At the PBEsol level, nickel on the iron site in FeRh₆Pt in P4/mmm (site fraction 1/4) shows a lattice constant a of 5.342 Å, a lattice constant c of 3.769 Å, a mean distance from the doped site to its 12 nearest neighbours of 2.657 Å and a change in volume per atom of -0.212 %. At the r2SCAN level, cadmium on the magnesium site in Mg₄LaZn₈ in C2/m (site fraction 1/8) shows a lattice constant a of 10.71 Å, a lattice constant b of 9.336 Å, a lattice constant c of 5.216 Å, a mean distance from the doped site to its 14 nearest neighbours of 3.039 Å and a change in volume per atom of -0.053 %. At the r2SCAN level, chlorine on the selenium site (site 4 of 10) in Nb₃Se₅ in P1 (site fraction 1/30) shows a lattice constant a of 6.084 Å, a lattice constant b of 7.480 Å, a lattice constant c of 8.290 Å, a mean distance from the doped site to its 4 nearest neighbours of 2.659 Å and a change in volume per atom of -0.054 %. At the r2SCAN level, gold on the nickel site in Zr₅NiSb₃ in P6₃/mcm (site fraction 1/4) shows a lattice constant a of 8.639 Å, a lattice constant c of 5.813 Å, a mean distance from the doped site to its 8 nearest neighbours of 2.822 Å and a change in volume per atom of 1.086 %. At the r2SCAN level, Sn₂GeSiO₈ in P2/m shows a lattice constant a of 4.531 Å, a lattice constant b of 2.995 Å, a lattice constant c of 9.075 Å, a density of 6.287 g/cm³, a mean distance to the nearest neighbour of 1.876 Å and a β of the conventional cell of 91.33 °. At the r2SCAN level, hafnium on the niobium site (site 2 of 5) in Nb₅CrCN₅ in Pm (site fraction 1/10) (remark: not the ground state) shows a lattice constant a of 4.390 Å, a lattice constant b of 4.404 Å, a lattice constant c of 7.011 Å, a mean distance from the doped site to its 6 nearest neighbours of 2.224 Å and a change in volume per atom of 0.842 %. According to r2SCAN, N substituting for F in Sr5Pb3F in Fmmm (1 in 4) has a lattice constant a of 12.35 Å, a lattice constant b of 12.37 Å, a lattice constant c of 16.02 Å, a mean distance from the doped site to its 4 nearest neighbours of 2.363 Å and a change in volume per atom of 0.807 %. At the PBEsol level, copper on the iron site (site 3 of 3) in MnFe₃B₄ in Pmm2 (site fraction 1/12) shows a lattice constant a of 2.873 Å, a lattice constant b of 2.944 Å, a lattice constant c of 7.417 Å, a mean distance from the doped site to its 7 nearest neighbours of 2.182 Å and a change in volume per atom of 0.347 %. At the r2SCAN level, zinc on the gold site (next to 4 Au, 6 Pd and 2 Sc) in Sc₂Pd₅Au₅ in C2/m (site fraction 1/15) shows a lattice constant a of 12.29 Å, a lattice constant b of 3.940 Å, a lattice constant c of 9.096 Å, a mean distance from the doped site to its 12 nearest neighbours of 2.837 Å and a change in volume per atom of -0.546 %. According to r2SCAN, silver on the palladium site in PdNiGa in P4/nmm (site fraction 1/8) has a lattice constant a of 3.540 Å, a lattice constant c of 6.453 Å, a mean distance from the doped site to its 13 nearest neighbours of 2.859 Å and a change in volume per atom of 0.864 %. According to r2SCAN, gold on the nickel site in IrNi in R-3m (site fraction 1/16) has a lattice constant a of 2.660 Å, a lattice constant c of 12.49 Å, a mean distance from the doped site to its 12 nearest neighbours of 2.687 Å and a change in volume per atom of 1.610 %. At the r2SCAN+D3(BJ) level, TaAt₄ in C2/m shows a lattice constant a of 13.72 Å, a lattice constant b of 7.897 Å and a lattice constant c of 9.655 Å. At the r2SCAN level, S substituting for N (site 2 of 4) in Y6ScGaN8 in R-3m (1 in 24) shows a lattice constant a of 3.410 Å, a lattice constant c of 65.87 Å, a mean distance from the doped site to its 6 nearest neighbours of 2.609 Å and a change in volume per atom of 1.817 %. According to r2SCAN, arsenic on the tin site (next to 1 Ge and 3 Si) in Si₈Ge₃Sn₅ in P1 (site fraction 1/10) has a lattice constant a of 4.138 Å, a lattice constant b of 9.136 Å, a lattice constant c of 10.85 Å, a mean distance from the doped site to its 4 nearest neighbours of 2.510 Å and a change in volume per atom of -1.061 %. At the r2SCAN level, iron on the zinc site in Ag₂ZnI₄ in Pmn2₁ (site fraction 1/4) shows a lattice constant a of 9.093 Å, a lattice constant b of 7.697 Å, a lattice constant c of 7.336 Å, a mean distance from the doped site to its 4 nearest neighbours of 2.637 Å and a change in volume per atom of 0.171 %. According to r2SCAN+D3(BJ), S in P32 has a lattice constant a of 7.558 Å and a lattice constant c of 4.366 Å.